trigonal Al2 Mg2 S5 in P3̄m1; r²SCAN+rVV10; modulus of rigidity (G) 27 GPa; E 67 GPa
alpha-Ti₂O₃; r²SCAN+rVV10; modulus of rigidity (G) 97 GPa; E 255 GPa [experimental value: shear modulus 94.5 GPa]
orthorhombic Ge2 Ni1 Tb1 in Cmcm; PBEsol; modulus of rigidity (G) 49 GPa; E 128 GPa
MoAlGe in P3212; r2SCAN; modulus of rigidity (G) 121 GPa; E 296 GPa
rhombohedral Nb7 O21 Sr6 in R3̄; r2SCAN; modulus of rigidity (G) 99 GPa; E 254 GPa
monoclinic Cu2 Ga1 S3 in Cc; r2SCAN; modulus of rigidity (G) 32 GPa; E 85 GPa
Y4Rh7Sb6 in Im-3m; r2SCAN; modulus of rigidity (G) 60 GPa; E 155 GPa
tetragonal Ca1 In5 Pd1 in P4/mmm; r2SCAN; modulus of rigidity (G) 27 GPa; E 70 GPa